Calculated properties

Compound  Symmetry  Functional  Result
monoclinic Tl₃CeSm₂S₆  C2/m  r²SCAN+rVV10  M_tot (excl. Sm 4f) 1 μB per formula unit; net magnetisation with the 4f moments on Sm omitted 0.036 T
tetragonal SmGdO₂Cl₂  P4mm  r2SCAN meta-GGA  M_tot (excl. Sm 4f) 0.00 μB per formula unit